According to DFT (LDA), Ti2ZnGa (I4/mmm) (on the lattice of Ti2ZnSn) has a DOS near E_F (about ±0.2 eV) of 0.976 states/eV per atom and a ⟨v_F⟩ of 3.371 10⁵ m/s. At the DFT (PBEsol) level, YPt2Ag3 (Imm2) shows a DOS near E_F (about ±0.2 eV) of 0.286 states/eV per atom, a VRH shear modulus G of 54.57 GPa, a Hill-averaged Young's modulus of 145.3 GPa, a direction-averaged Drude plasma frequency of 3.798 eV, a direction-averaged resistivity scaling figure of merit (ρ_0λ) of 21.24 10⁻¹⁶ Ω m² and a Poisson's ratio (Voigt–Reuss–Hill average) of 0.332. According to DFT (r2SCAN), GaAl₃N₂As₂ (P3m1, No. 156) has a DOS near E_F (about ±0.2 eV) of 0.070 states/eV per atom. At the HSE12s level, LaNiO₃ (Imma, No. 74) ([010]–[001] shear strain: +0.75%) (remark: doubtful: the cell may not be fully relaxed) shows a DOS near E_F (about ±0.2 eV) of 0.112 states/eV per atom, a strain energy of 0.196 meV atom⁻¹ and a τ_shear of 0.796 GPa. At the DFT (PBEsol) level, Sc₃C₂ (R-3m, No. 166) (constrained to the Sc₃N₂ lattice) shows a DOS near E_F (about ±0.2 eV) of 0.555 states/eV per atom. At the DFT (PBEsol) level, ZrNi₂Cu (I4/mmm, No. 139) shows a DOS near E_F (about ±0.2 eV) of 0.409 states/eV per atom, a ⟨v_F⟩ of 4.459 10⁵ m/s, a VRH shear modulus G of 69.31 GPa, a Hill-averaged Young's modulus of 183.8 GPa, an elastic constant C11 of 237.3 GPa and an elastic constant C12 of 149.2 GPa. According to HSE12+SOC, Mg₃Ti₂Ru (P4/mmm, No. 123) (constrained to the Mg₃Sc₂Ru lattice) (remark: doubtful: the run may have ended in a false, metastable or unconverged electronic or spin state) has a DOS near E_F (about ±0.2 eV) of 0.578 states/eV per atom. At the WC level, Ti₃Si (I4/mmm, No. 139) shows a DOS near E_F (about ±0.2 eV) of 0.937 states/eV per atom and a ⟨v_F⟩ of 2.553 10⁵ m/s. At the hybrid DFT (HSE06) level, CsCl-type NiMn (+1.6% uniaxial strain parallel to [110]) shows a DOS near E_F (about ±0.2 eV) of 0.134 states/eV per atom, a spin polarization near the Fermi level of 100 %, a largest atomic spin magnetic moment of 4.077 Bohr magnetons, a strain energy of 1.731 meV atom⁻¹ and a uniaxial normal stress (compression negative) of 3.232 GPa. According to WC, Mg₂Ni₃In (R-3m, No. 166) has a DOS near E_F (about ±0.2 eV) of 0.645 states/eV per atom. At the hybrid DFT (HSE06) level, Ti₃MoRu₂ (Cmmm, No. 65) shows a DOS near E_F (about ±0.2 eV) of 0.585 states/eV per atom. At the hybrid DFT (HSE06) level, Ti₃Mo₃Ge₂Si (P-62m, No. 189) (-2% uniaxial strain parallel to [0001]) shows a DOS near E_F (about ±0.2 eV) of 0.486 states/eV per atom, a strain energy of 4.827 meV atom⁻¹ and a uniaxial normal stress (compression negative) of -5.143 GPa. At the r²SCAN+SOC level, GaGe₂Bi (I-42d, No. 122) (constrained to the GaGe₂Sb lattice) shows a DOS near E_F (about ±0.2 eV) of 0.061 states/eV per atom. At the DFT (LDA) level, Cu₂HgGeSe₂Te₂ (Fmm2, No. 42) (+1.6% (010) biaxial strain, out-of-plane dimension fixed) shows a DOS near E_F (about ±0.2 eV) of 0.127 states/eV per atom, a strain energy of 5.523 meV atom⁻¹ and a mean biaxial stress (tension positive) of 2.120 GPa. At the r²SCAN+SOC level, LaAuGa₆ (P4/mmm, No. 123) shows a DOS near E_F (about ±0.2 eV) of 0.259 states/eV per atom. According to hybrid DFT (HSE06), BaFe₂SbAs (I4mm, No. 107) (constrained to the BaMn₂SbAs lattice) (remark: doubtful: it relaxed to a cell whose proportions differ from the given one's by over 8%) has a DOS near E_F (about ±0.2 eV) of 0.296 states/eV per atom, a spin polarization near the Fermi level of 13.16 % and a largest atomic spin magnetic moment of 3.494 Bohr magnetons. At the r²SCAN-L level, HfAl₅ (Cmmm, No. 65) (+1% uniaxial strain parallel to [001]) shows a DOS near E_F (about ±0.2 eV) of 0.546 states/eV per atom, a strain energy of 0.260 meV atom⁻¹ and a uniaxial normal stress (compression negative) of 0.713 GPa. According to DFT (r2SCAN), NiPtAl₂ (Fm-3m, No. 225) (constrained to the NiCuAl₂ lattice) has a DOS near E_F (about ±0.2 eV) of 0.351 states/eV per atom, a ⟨v_F⟩ of 8.524 10⁵ m/s, a largest atomic spin magnetic moment of 0.000 Bohr magnetons, a direction-averaged Drude plasma frequency of 7.702 eV and a direction-averaged resistivity scaling figure of merit (ρ_0λ) of 7.575 10⁻¹⁶ Ω m². At the LAK level, In₃S (R-3m, No. 166) shows a DOS near E_F (about ±0.2 eV) of 0.304 states/eV per atom and a ⟨v_F⟩ of 8.154 10⁵ m/s. According to SCAN+rVV10, BaPd2Sn (R-3m) has a DOS near E_F (about ±0.2 eV) of 0.544 states/eV per atom and a ⟨v_F⟩ of 6.473 10⁵ m/s. According to r²SCAN+rVV10, ZrNbAs₂ (P-6m2, No. 187) has a DOS near E_F (about ±0.2 eV) of 0.509 states/eV per atom. At the WC level, Ti₂Pt (I4/mmm, No. 139) shows a DOS near E_F (about ±0.2 eV) of 0.601 states/eV per atom and a ⟨v_F⟩ of 4.671 10⁵ m/s. At the DFT (LDA) level, ZrNiCuAl (P-3m1, No. 164) shows a DOS near E_F (about ±0.2 eV) of 0.530 states/eV per atom. According to MS-PBEl, MgZr₃P (Pm-3m, No. 221) has a DOS near E_F (about ±0.2 eV) of 0.643 states/eV per atom. At the hybrid DFT (HSE06) level, HfTa₂N (P4/nmm, No. 129) shows a DOS near E_F (about ±0.2 eV) of 0.492 states/eV per atom. At the DFT (LDA) level, MnPt5 (P4/mmm) (remark: not the ground state) shows a DOS near E_F (about ±0.2 eV) of 1.432 states/eV per atom, a spin polarization near the Fermi level of 15.94 % and a largest atomic spin magnetic moment of 3.635 Bohr magnetons. According to AM05, Sc₂HfTaO (P4/mmm, No. 123) has a DOS near E_F (about ±0.2 eV) of 0.843 states/eV per atom. According to hybrid DFT (HSE06), HfNbSn (I4/mmm, No. 139) has a DOS near E_F (about ±0.2 eV) of 0.391 states/eV per atom. According to rev-vdW-DF2, Ta₂Pd (P4/nmm, No. 129) ([001]–[100] shear strain: +1.5%) has a DOS near E_F (about ±0.2 eV) of 0.810 states/eV per atom. According to MS0, TiCu₂Al (Fm-3m, No. 225) (+1.6% (001) biaxial strain, out-of-plane dimension fixed) has a DOS near E_F (about ±0.2 eV) of 0.407 states/eV per atom, a ⟨v_F⟩ of 5.247 10⁵ m/s, a strain energy of 4.398 meV atom⁻¹ and a mean biaxial stress (tension positive) of 3.713 GPa. At the hybrid DFT (HSE06) level, W4AlC2As (P-6m2) shows a DOS near E_F (about ±0.2 eV) of 0.486 states/eV per atom. At the WC level, Ba₂Au₂Zn (Immm, No. 71) (constrained to the Ba₂Rh₂Zn lattice) shows a DOS near E_F (about ±0.2 eV) of 0.533 states/eV per atom.